Computed values

Q: What does GGA-PBEsol give for Mg2CdZn2Se5 in R3m (+0.5% biaxial strain in the (0001) plane)?
A: The min. optical phonon freq. at Γ (imag. as negative) is 30.56 cm^-1.

Task: estimate the MACE-MPA-0 (machine-learned potential) result for W2RhAg in I4/mmm.
Answer: min. optical phonon freq. at Γ (imag. as negative) 89.57 cm^-1

Task: estimate the SevenNet-l3i5 (machine-learned potential) result for Ta4NiCo in I422 (+1.5% uniaxial strain along [001]).
Answer: min. optical phonon freq. at Γ (imag. as negative) 73.35 cm^-1

Task: estimate the DFT-LDA result for BaGa in R-3m.
Answer: min. optical phonon freq. at Γ (imag. as negative) 31.80 cm^-1

Q: What does r2SCAN meta-GGA give for In2B2N2SbAs in Cm?
A: The min. optical phonon freq. at Γ (imag. as negative) is 77.68 cm^-1.

Q: What does r2SCAN meta-GGA give for NaTl4Br3I2 in C2/m?
A: The min. optical phonon freq. at Γ (imag. as negative) is 19.91 cm^-1, the ⟨ε∞⟩ is 4.404 and the orientationally averaged refractive index in the long-wavelength limit is 2.099.

Q: What does GGA-PBEsol give for Mg2ZrAu4Ge in P4/mmm?
A: The min. optical phonon freq. at Γ (imag. as negative) is 44.43 cm^-1, the phonon-limited in-plane resistivity ρab at 300 K is 28.63 micro-ohm cm, the phonon contribution to the c-axis resistivity at 300 K is 63.56 micro-ohm cm, the total EPC strength λ is 0.676 and the electronic MFP λe (T = 300 K) is 4.218 nm.

Task: estimate the GGA-PBEsol result for Hf5Cd in P4/mmm (+2% uniaxial strain along [100]).
Answer: min. optical phonon freq. at Γ (imag. as negative) 53.13 cm^-1